initially clean GaN(10-10) with 9.1 adsorbed HBr molecules per nm² (0.99 nm² cell) was studied in r2SCAN+rVV10 (remark: a rebuilt layer, which a real surface needn't reach; from a provisional projection), where its initial-state average ICOHP of the back bonds to Ga left unbroken, for surface N that gains 1 added H neighbours equals -6.79 eV and its mean ICOHP of the intact N–Ga back bonds after modification, for surface N bonded to 1 added H equals -5.67 eV.